At the r²SCAN on HSE06 geometries level, the magnesium–nitrogen complex (Mg_{Si}–N_{C}) in 4H-SiC (4H polytype, charge +1, spin 1, on the hexagonal site of C and the quasi-cubic site of Si, about Cs symmetry, nucleus: C with 3 Si at 1.85 to 1.87 Å and 1 Mg at 2.13 Å, with the most spin, mean of 2 alike) shows a Voronoi spin population of the atom of 0.400 electrons.